compound; space group; theory; CIELAB lightness L*; a* value; yellowness (b*); CIELAB chroma
Sc2Zn2Ga; P4/mbm; r²SCAN; 77; -1; -1; 2